Simulation summary

| Formula | Space group | System | Theory | Remark | Result |
|---|---|---|---|---|---|
| Al1 In1 Mg1 S2 Te2 | C2 | - | mBJ | doubtful | mh* (harmonic average over directions) 0.719 m₀ |
| C4H11NO2 | P21/c | under 3 GPa | r2SCAN-L | - | mh* (harmonic average over directions) 1.380 m₀ |
| C23H11F5Te2S2 | P-1 | - | r2SCAN+D3(BJ) | doubtful | mh* (harmonic average over directions) 3.370 m₀ |
| La2MoO6 (lanthanum molybdenum oxide) | I-42m | - | rMS-RPBEl | doubtful | mh* (harmonic average over directions) 2.313 m₀ |
| SrIn2O4 (strontium indium oxide) | Ama2 | (001) biaxial strain, ε = -0.75% | r2SCAN | - | mh* (harmonic average over directions) 1.243 m₀; strain-induced change in total energy 0.895 meV/atom; average in-plane stress (tensile positive) -0.881 GPa |
| AgAuCdO2 (silver gold cadmium oxide) | C2/c | - | mBJ | doubtful | mh* (harmonic average over directions) 0.543 m₀ |
| Pb1 S1 Se1 Sn1 | Pmm2 | - | r2SCAN | doubtful | mh* (harmonic average over directions) 0.202 m₀ |
| dimorphite (As4S3) | Pnma | - | rev-vdW-DF2 | - | mh* (harmonic average over directions) 1.227 m₀ |